Computed values

compound  symmetry  case  theory  remark  result
P21/c monoclinic phase of HfO₂ with Ba dopants at 6.25% of cation sites and charge-neutralizing O vacancies at 3.12% of sites  -  lattice-matched to the polar phase's (001) plane under +2% biaxial strain, own minimum-energy orientation, cation disorder from a single Hf₃₀Ba₂O₆₂ SQS  r2SCAN+rVV10  the monoclinic phase is strongly distorted  cell angle beta 97.6 degrees; volume/cation 35.10 Å³; average in-plane stress (positive = tensile, negative = compressive) -0.1 GPa
m-HfO₂  -  Al replacing Hf, charge +1, spin 1, about C1 symmetry, nucleus: Al with 6 O at 1.84 to 2.10 Å, part of the defect, 2.1 Å from the atom with the most spin  DFT-HSE06  a lower, rearranged state exists  aluminum-27 nuclear quadrupole coupling eQV_zz/h 6.36 MHz; EFG asymmetry parameter η 0.38; Voronoi spin population of the atom -0.010 electrons; atomic s spin population ρ_s (PAW sphere) -0.002 electrons; l = 1 component of the spin population in the atom's PAW sphere -0.004 electrons; N_d↑ − N_d↓ in the atom's PAW sphere -0.002 electrons
melt-quenched amorphous InGaZnO₄ (quench rate 3 K/ps)  -  In atom (bonded to 6 O; 3.77 Å from the defect) at an O vacancy holding one H (charge +1; as H on metal; the missing O was bonded to 2 Ga and 1 Zn; nearest metals Ga at 1.8 Å, Ga at 2.0 Å, Zn at 2.7 Å, Zn at 2.9 Å and Zn at 3.2 Å)  DFT-r2SCAN  such values missed their lab check, which had only other elements; a learned potential made the glass  indium-115 quadrupolar coupling C_Q -200 MHz; EFG asymmetry parameter η 0.67
the gas-phase reaction TiCp(OMe)3 + SiH4 → TiCpH(OMe)2 + SiH3(OMe)  -  -  CCSD(T)//PBE0-D3(BJ)  not checked against measurements  ΔrH(298 K) 38.2 kJ mol⁻¹
MeSH adsorbed on bare Ru(0001)  -  coverage 0.99 per nm², reacted: split into CH3S (on Ru) and H (on Ru), 1 S-H bond opened  rev-vdW-DF2  the same calculation in r2SCAN+rVV10 missed its lab check; other products may be lower  energy of reactive adsorption from the gas phase, negative for exothermic adsorption -2.94 eV
zinc-blende GaSb  F-43m  Si on Sb's site, charge -1, no free-carrier scattering, 1e20 defects/cm³, 300 K, relaxation-time approximation  r2SCAN + T-matrix and Boltzmann transport  this method missed its lab check on dopants that give free carriers; the defect's scattering is probably a little low  cut-off frequency below which phonon modes account for 50% of the lattice heat conduction 1.1 THz; cutoff phonon mean free path for 50% accumulation of κ_lat 570 nm
IrSi  Pnma  H migration by the interstitial mechanism, at the highest saddle for diffusion in three dimensions, H next to 1 Ir and 2 Si  DFT-r2SCAN  -  energy ħω of the lower of the two H modes transverse to the diffusion path (frozen lattice) 95 meV; higher H vibrational frequency ħω normal to the jump path in a rigid host lattice 244 meV
Al  Fm3̄m, no. 225  S solute substituting for Al at the edge dislocation with Burgers vector 1/2⟨110⟩, 1/2⟨110⟩(111) slip system, dislocation line along ⟨112⟩, one defect every 9.8 Å along the dislocation  DFT-PBEsol  the same calculation in r2SCAN missed its lab check  binding energy to the dislocation (positive = attractive) 0.64 eV